DFT results

Q: What does PBEsol give for Y_Hf in the TiN(001)–m-HfO2(010)–TiN(001) capacitor stack with 7.5 surplus O per nm² (3.1 Å from the electrode's outer plane at interface 1, in the monoclinic HfO2, at a site bonded to 7 O, 9.4×10¹³ per cm²) (remark: one site in one model; includes a wider rearrangement of the stack; only its sign was checked against measurements)?
A: The ΔSBH for electrons (positive = increase in effective work function) is 0.12 eV.